| Formula | Space group | Functional | Remark | Result | measured |
|---|---|---|---|---|---|
| Rb₄NaGeO₃(NH)(NH₂) | P1̄, #2 | G0W0 with the Bethe-Salpeter equation (from r2SCAN) | - | calculated optical gap by G0W0 and the Bethe-Salpeter equation 3.50 eV; energy of the lowest direct exciton by G0W0 and the Bethe-Salpeter equation 3.53 eV; calculated binding energy of the exciton that the optical gap counts 0.72 eV | - |
| Ba₂PdTeO₆ | I4/m, #87 | G0W0 with the Bethe-Salpeter equation (from r2SCAN) | estimated for the indirect exciton, with the direct one at 1.48 eV | calculated optical gap by G0W0 and the Bethe-Salpeter equation 1.33 eV | - |
| Mg10Si3O14F4 | Pnnm | G0W0 with the Bethe-Salpeter equation (from r2SCAN) | - | calculated optical gap by G0W0 and the Bethe-Salpeter equation 8.05 eV; energy of the lowest direct exciton by G0W0 and the Bethe-Salpeter equation 8.06 eV; calculated binding energy of the exciton that the optical gap counts 0.75 eV | - |
| BeAl2O4 | Pnma | G0W0 with the Bethe-Salpeter equation (from r2SCAN) | - | calculated optical gap by G0W0 and the Bethe-Salpeter equation 9.49 eV; energy of the lowest direct exciton by G0W0 and the Bethe-Salpeter equation 9.49 eV; calculated binding energy of the exciton that the optical gap counts 0.55 eV | band gap 9.0 eV (approximate value) |